Simulation summary

PBEsol predicts that FrTl2NbSe2S2 (space group Fmm2, no. 42) has a volume of 32 Å³ per atom.